Simulation summary

With PBE0@PBE, we obtain for HfSnS$_4$ (space group I4$_1$/a) a calculated lowest direct bandgap of 1.968 eV.

With GLLB-SC, we obtain for the GeSi$_2$N$_4$ (001) surface (space group P2$_1$/m) (d$_{slab}$ = 13.6 Å) a calculated lowest direct bandgap of 2.891 eV.

Calculations on a free-standing 2D crystal of InTeI (space group P2$_1$/c) (1 monolayer) with HSE06@PBE yield a calculated lowest direct bandgap of 2.236 eV.

With HSE06@PBE, we obtain for YAlO$_3$ (space group R$\bar{3}$c) a calculated lowest direct bandgap of 7.032 eV.